Calculated properties

Compound, Space group, System, Functional, Force from third-order IFCs as % of that from second-order IFCs at classical thermal displacements, Percentage share of four-phonon interactions in the scattering of heat-conducting phonons, Percentage of lattice thermal conductivity from wave-like tunnelling
monoclinic Ca5N2S2, "C2/m, #12", calculated at 600 K, r²SCAN, 23, 17, 25